First-principles data

[transition-state theory on HSE06-D3(BJ)//r2SCAN+rVV10] amorphous SiO₂ film surface with an areal OH density of 4.1/nm², reaction O-[C5H15N2Si]* + HfCl4 → O-HfCl3* + [C5H15N2Si]Cl at a full inhibitor layer of tris(dimethylamino)(methyl)silane (bound by SiMe(NMe2)3 + H* → SiC5H15N2* + C2H7N; 1.4 per nm²), 1.45 nm² slab cell, gas phase at 10 Pa (remark: not checked against measurements; an unconfirmed saddle; one patch of a glass that a learned potential made; other bonds change too; the slab has a lower form; with estimated vibrations): log10 of the net rate per site in s⁻¹ at 150 °C, ignoring competing reactions = -9.2, log10 of the net rate per site in s⁻¹ at 250 °C, ignoring competing reactions = -7.5, log10 of the net rate per site in s⁻¹ at 350 °C, ignoring competing reactions = -6.3